First-principles data

According to HSE06 on r2SCAN+rVV10 geometries, P-3m1 HfS2 doped with 1.7×10^21 cm^-3 V on Hf sites (11.1% substitution) (periodically doped bulk layered solid, neutral dopants, cell held at the pristine r2SCAN+rVV10 size and shape, no spin-orbit interaction) (remark: not checked against measurements) has a mean energy of the second-lowest minority-spin V d level in the conduction band above the valence band edge of 2.66 eV, a lower band edge of the second-lowest V d minority-spin level in the CB above the VB edge of 2.63 eV, an E_top of the second-lowest minority-spin V-d resonance in the conduction band, relative to the valence-band maximum of 2.75 eV, an occupation of the second-lowest minority-spin V d level in the CB of 0.0 % and a V projection of the second-lowest V d level in the minority-spin conduction band of 39 %.